DFT results

CuAlI3Br (Cm), at 0.5 GPa by PBE+D3(BJ) (remark: doubtful) -> min. Cu–1NN distance 2.663 Å
Cu3In2O6Sc (C2/m, No. 12) by GGA-PBE -> min. Cu–1NN distance 1.844 Å, longest center-to-vertex distance in the Cu coordination polyhedron 1.855 Å
AgCu2Ni (P2, No. 3) by GGA-PBEsol -> min. Cu–1NN distance 2.576 Å, longest center-to-vertex distance in the Cu coordination polyhedron 2.681 Å